crystal, symmetry, system, functional, remark, result
tetragonal Mn2RuAl3, #123, -, LDA, doubtful: it includes the strain energy of another functional's geometry, formation energy per atom -0.32 eV/atom
SrInO6I, P312, -, PBEsol, -, mean atomic volume 14.8 A^3/atom
CdI2-type VI2, #164, "ε = +3% along [1-100], all other strain components zero", DD-RSH-CAM, -, magnetic moment 1.00 Bohr magnetons per atom
CsRb2ReO4, I-4, +1.6% biaxial strain in the (001) plane, HSE06, -, mean atomic volume 22.8 A^3/atom